{"formula": "BaB₆ (barium hexaboride)", "sg": "#221", "case": "(311) facet, 3.8 Å film", "xc": "HSE06", "E_vac − E_CBM [eV]": 3.17}
{"formula": "BaCo₂B₂", "sg": "#139", "case": "neutral B-site vacancy, 25-atom cell", "xc": "HSE06", "DOS near EF (about ±0.4 eV) [states/eV per atom]": 0.361}
{"formula": "Ta₄TiC₅", "sg": "#166", "case": "Si incorporated on the C sublattice (site 2 of 3), 1 in 20", "xc": "PBEsol", "substitutional energy [eV]": 3.76}
{"formula": "Hf2ZrIn3", "sg": "Cmmm", "case": "(010) surface, 13.1 Å film", "xc": "r2SCAN", "E_surf [J/m²]": 1.42}
{"formula": "Hf₄InTe₈", "sg": "#166", "case": "neutral In-site vacancy, 52-atom cell, from the pure elements", "xc": "PBEsol", "formation enthalpy [eV]": -0.09}
{"formula": "Au₇Ag₂In₂", "sg": "#12", "case": "(110) facet, 18.6 Å film", "xc": "HISS", "DOS near EF (about ±0.2 eV) [states/eV per atom]": 0.240}
{"formula": "ceria (CeO2)", "sg": "Fm-3m", "case": "(111) surface, 9.3 Å film", "xc": "PBEsol", "E_surf [J/m²]": 0.81, "lab value": "CeO2 (Fm-3m): mean surface energy 1.16 J/m² (surface enthalpy, anhydrous surface, averaged over facets, calorimetry on nanoparticles)"}
{"formula": "Zr₂CoGa", "sg": "#11", "case": "(010) facet, 3.7 Å film", "xc": "r²SCAN+rVV10", "DOS near EF (about ±0.2 eV) [states/eV per atom]": 0.858}